Computed values

formula  symmetry  case  theory  remark  result
Mg2Cd2Se3Te  No. 8  Cu-on-Cd substitution (CuCd) (next to 4 Se), 1 in 8  DFT (PBEsol)  doubtful: it relaxed to a cell whose proportions differ from the given one's by over 8%  net spin magnetisation per cell 0.308 μB; largest on-site spin moment 0.098 μB
elpasolite Cs2NaLaCl6  No. 225  neutral Cl self-interstitial (Cl_i), 30-atom cell  DFT (PBEsol)  -  net spin magnetisation per cell 1 μB